Calculated properties

rubidium barium oxide (Rb₂BaO₂) in #14 by r²SCAN+rVV10 -> formation energy -1.77 eV per atom
sodium zinc gallium telluride (NaZn₂GaTe₄) in #121 by MPB, on r²SCAN with the gap of HSE06 -> shortest wavelength at which a waveguide's dispersion is anomalous 937 nm
NiZnSb in F-43m by r²SCAN -> ratio of the second-greatest to the greatest of the three principal plasma energies 1, share of sunlight that a flat surface absorbs 39 %, transmittance of daylight through a film 10 nm thick 30 %, plasmonic quality −ε1/ε2 at 633 nm 0.00, reflectance at 633 nm 37 %, contrast of the reflectance between polarisations at 633 nm 0 points
CdZnSn2Sb4 in I-4 by HSE06+D3 -> calculated least direct gap 0.56 eV, calculated band gap with spin-orbit coupling 0.30 eV, density 5.93 g/cm³, energy above competing phases 22 meV/atom
bismuth tungsten oxide (Bi₁₇W₃O₃₃) in #1 by r²SCAN+U -> shear modulus 26 GPa, Young's modulus 65 GPa
cesium indium iodide (CsInI₂) in #14 by phonons at Γ and the response to a field (r²SCAN+rVV10) -> static permittivity, as AMSET was given it 12.4, polar phonon's effective energy 10 meV
bismuth rhodium telluride (BiRhTe) in #198 by Boltzmann equation in r²SCAN -> share of the lattice thermal conductivity that is tunnelling between modes at 300 K by the Boltzmann equation in r2SCAN 0.72 %, ratio of the best direction's lattice thermal conductivity to the worst's at 300 K by the Boltzmann equation in r2SCAN 1.00, lattice thermal conductivity in its worst direction at 300 K by the Boltzmann equation in r2SCAN 9.60 W/(m K), mean width of the phonons, as a share of their frequency, at 300 K by the Boltzmann equation in r2SCAN 0.39 %, mean lattice thermal conductivity at 300 K by the Boltzmann equation in r2SCAN 9.60 W/(m K)
calcium magnesium nitride (CaMg₂N₂) in #164 by r²SCAN -> lattice thermal conductivity along a at 300 K by the Boltzmann equation in r2SCAN 16.31 W/(m K), lattice thermal conductivity along b at 300 K by the Boltzmann equation in r2SCAN 16.31 W/(m K), lattice thermal conductivity along c at 300 K by the Boltzmann equation in r2SCAN 12.80 W/(m K), free path beyond which half of the heat is carried at 300 K by the Boltzmann equation in r2SCAN 25.6 nm, mean lattice thermal conductivity with one isotope of each element at 300 K by the Boltzmann equation in r2SCAN 15.57 W/(m K), share of the heat-carrying phonons' scattering that is by four-phonon collisions at 300 K by the Boltzmann equation in r2SCAN 6.7 %